With DFT-PBEsol, we obtain for VNb3N4 [R-3m] (at 5 GPa) a change in volume of -1.450 %.

Calculations on rhombohedral Mo2Si5C7 [R3m] (at p = 2 GPa) with DFT-PBEsol yield a change in volume of -0.874 %.

With DFT-PBE, we obtain for MoWO5 [I4mm] (at 10 GPa) a change in volume of -7.666 %.

Calculations on tetragonal CdBa2TeS6 [I4/m] (at p = 3 GPa) with DFT-PBEsol yield a change in volume of -5.327 %.

With rev-vdW-DF2, we obtain for trigonal GeSn2C3 [P3m1] (at p = 2 GPa) a change in volume of -2.605 %.

Calculations on tetragonal In2CdSiO6 [P4/mmm] (at p = 4 GPa) with DFT-PBE yield a change in volume of -2.844 %.

Calculations on tetragonal ZnMgF4 [I4_1/amd] (at p = 7.5 GPa) with DFT-PBE yield a change in volume of -5.696 %.

Calculations on Na5PF2 [P4/mmm] (at 6 GPa) with r²SCAN+D3(BJ) yield a change in volume of -18.67 %.

Calculations on tetragonal AlGa2ScN4 [P-42m] (at p = 12 GPa) with DFT-PBEsol yield a change in volume of -5.824 %.

Calculations on rhombohedral GeSi3 [R3m] (at p = 1 GPa) with DFT-PBE yield a change in volume of -1.185 %.

With DFT-PBE, we obtain for tetragonal MgLi2Sb2O7 [I4/mmm] (at p = 3 GPa) a change in volume of -2.872 %.

With DFT-PBEsol, we obtain for Mg2GeSiN4 [I-4] (at 2.5 GPa) a change in volume of -1.445 %.